Computed values

r2SCAN+rVV10 predicts that the reaction Al-O + H2 → Al-H + H-O of one molecule with one Al-O bond in Al2SiO5 glass (at one 1.74 Å bond picked as typical, with the attacked Al bonded to 4 O, and the leaving O to 3 Al at angles of 100° and 129° to the bond) (remark: this method missed its lab check on reaction energies; a learned potential made the glass; other bonds change too; the search is unsure in glasses with a metal; the attacked bond doesn't fully break) has a free energy of reaction (each gas at 1 bar, 25 °C) of 2.79 eV, a free energy of reaction (each gas at 1 bar, 400 °C) of 3.29 eV and a free energy of reaction (each gas at 1 bar, 900 °C) of 3.97 eV.
r2SCAN+rVV10 predicts that the reaction Se-Se + H2O → Se-OH + H-Se of one molecule with one Se-Se bond in As2Se3 glass (at one 2.46 Å bond picked for a low transition state, with the attacked Se bonded to 1 As and 1 Se, and the leaving Se to 1 As and 1 Se at an angle of 80° to the bond) (remark: this method missed its lab check on reaction energies; a learned potential made the glass) has a free energy of reaction (each gas at 1 bar, 25 °C) of 1.43 eV, a free energy of reaction (each gas at 1 bar, 400 °C) of 1.98 eV and a free energy of reaction (each gas at 1 bar, 900 °C) of 2.66 eV.
r2SCAN+rVV10 gives the reaction In-O + NH3 → In-NH2 + H-O of one molecule with one In-O bond in In2O3 glass (at one 2.15 Å bond picked for a low product, with the attacked In bonded to 6 O, and the leaving O to 4 In at angles of 95°, 103° and 124° to the bond) (remark: this method missed its lab check on reaction energies; a learned potential made the glass; other bonds change too; the search is unsure in glasses with a metal) a free energy of reaction (each gas at 1 bar, 25 °C) of 0.68 eV, a free energy of reaction (each gas at 1 bar, 400 °C) of 1.36 eV and a free energy of reaction (each gas at 1 bar, 900 °C) of 2.22 eV.
r2SCAN+rVV10 gives the reaction Al-O + H2 → Al-H + H-O of one molecule with one Al-O bond in amorphous Zr2Al2O7 (at one 1.81 Å bond picked for a low product, with the attacked Al bonded to 5 O, and the leaving O to 2 Al and 1 Zr at angles of 104° and 136° to the bond) (remark: this method missed its lab check on reaction energies; a learned potential made the glass; other bonds change too; the search is unsure in glasses with a metal; the attacked bond doesn't fully break) a free energy of reaction (each gas at 1 bar, 25 °C) of 1.46 eV, a free energy of reaction (each gas at 1 bar, 400 °C) of 1.97 eV and a free energy of reaction (each gas at 1 bar, 900 °C) of 2.67 eV.
r2SCAN+rVV10 predicts that the reaction P=O + HCl → P(Cl)-OH of one molecule with one P=O bond in borophosphosilicate glass (BPSG) with 3 B and 2 P atoms per 14 Si atoms (Si28B6P4O75 cell) (at one 1.45 Å bond picked for a low transition state, with the attacked P bonded to 4 O, and the double bond's O to 1 P) (remark: this method missed its lab check on reaction energies; the glass is a bond-switching model) has a free energy of reaction (each gas at 1 bar, 25 °C) of 0.89 eV, a free energy of reaction (each gas at 1 bar, 400 °C) of 1.48 eV and a free energy of reaction (each gas at 1 bar, 900 °C) of 2.24 eV.
r2SCAN+rVV10 predicts that the reaction Si-O + H2S → Si-SH + H-O of one molecule with one Si-O bond in Si2N2O glass (at one 1.61 Å bond picked as typical, with the attacked Si bonded to 1 O and 3 N, and the leaving O to 2 Si at an angle of 163° to the bond) (remark: this method missed its lab check on reaction energies; a learned potential made the glass; other bonds change too) has a free energy of reaction (each gas at 1 bar, 25 °C) of 3.47 eV, a free energy of reaction (each gas at 1 bar, 400 °C) of 4.13 eV and a free energy of reaction (each gas at 1 bar, 900 °C) of 4.97 eV.
r2SCAN+rVV10 gives the reaction Zn-O + HF → Zn-F + H-O of one molecule with one Zn-O bond in amorphous Zn2SiO4 (at one 1.95 Å bond picked as typical, with the attacked Zn bonded to 4 O, and the leaving O to 1 Si and 2 Zn at angles of 109° and 135° to the bond) (remark: this method missed its lab check on reaction energies; a learned potential made the glass; other bonds change too; the search is unsure in glasses with a metal; the attacked bond doesn't fully break) a free energy of reaction (each gas at 1 bar, 25 °C) of 0.77 eV, a free energy of reaction (each gas at 1 bar, 400 °C) of 1.37 eV and a free energy of reaction (each gas at 1 bar, 900 °C) of 2.15 eV.
r2SCAN+rVV10 predicts that the reaction Si-N + CH3OH → Si-OCH3 + H-N of one molecule with one Si-N bond in amorphous SiOCN with 11% H (modelled as Si40O40N18C10H14) (at one 1.74 Å bond picked as typical, with the attacked Si bonded to 2 O and 2 N, and the leaving N to 3 Si at angles of 107° and 124° to the bond) (remark: this method missed its lab check on reaction energies; the glass is a bond-switching model) has a free energy of reaction (each gas at 1 bar, 25 °C) of 1.67 eV, a free energy of reaction (each gas at 1 bar, 400 °C) of 2.41 eV and a free energy of reaction (each gas at 1 bar, 900 °C) of 3.35 eV.